Computed values

We ran DFT-r2SCAN on AuRb3CsI2Cl (space group Pm) and found that its formation energy from the elements is -1.5 eV/atom.
When Ir2NiAu2 (space group R-3m) is calculated with DFT-PBEsol, the cell volume per atom is 15 A^3/atom.
We ran rVV10 on Ta3ZrSi3GeTe4 (space group Cm) and found that its formation energy from the elements is -0.3 eV/atom.
We ran DFT-PBEsol on WZrK2O6 (space group Fm-3m) (remark: doubtful) and found that its harmonic average of the effective mass of holes over crystal directions is 1.538 m0.